| compound | space group | system | functional | result |
|---|---|---|---|---|
| Au3InBi | P2/m | - | DFT (PBEsol) | lattice constant a 6.014 Å; b 4.759 Å; length of lattice vector c 7.800 Å; ρ_calc 13.62 g/cm^3; average nearest-neighbor distance 2.785 Å; lattice angle β of the conventional cell 91.82 deg |
| ordered InP0.6As0.4 | Imm2 | - | DFT (PBEsol) | lattice constant a 4.217 Å; b 21.08 Å; length of lattice vector c 5.952 Å; ρ_calc 5.126 g/cm^3; average nearest-neighbor distance 2.562 Å |
| Na4CoAl2O6 | Pnnm | - | PBE+U | lattice constant a 9.988 Å; b 12.01 Å; length of lattice vector c 3.293 Å |
| ordered Mg0.2Cd0.4Zn0.4S | R3m | at 2 GPa | DFT (PBE) | lattice constant a 3.966 Å; length of lattice vector c 49.12 Å; ρ_calc 4.021 g/cm^3; average nearest-neighbor distance 2.397 Å; distance from sulfur to the closest atom in its first coordination shell 2.327 Å; longest S bond length in the first coordination shell 2.528 Å |